First-principles data

compound; symmetry; system; method; remark; result
Rh; Fm-3m; free-standing 0.38 nm thick (100) film, 2 atomic layers, 300 K, current along [001]; PBEsol on rescaled r²SCAN geometries; "not checked against measurements; functionals differ widely on its moments"; "ballistic conductance per unit width at E − EF = -0.2 eV 13.1 G₀/nm; ballistic conductance per unit width at E − EF = -0.1 eV 13.5 G₀/nm; ballistic conductance per unit width at E − EF = +0.1 eV 11.7 G₀/nm; ballistic conductance per unit width at E − EF = +0.2 eV 9.83 G₀/nm"
bare NiAl(110); -; Si atom (bonded to H and N, and to 2 Ni of the surface) of intact adsorbed SiH3(NEt2), coverage 1.08 per nm²; PBEsol ΔSCF on r²SCAN+rVV10 geometries; its lab check passed, but had no case like this; Si 2p3/2 core-level binding energy relative to EF (calibrated against one experimental peak) 100.67 eV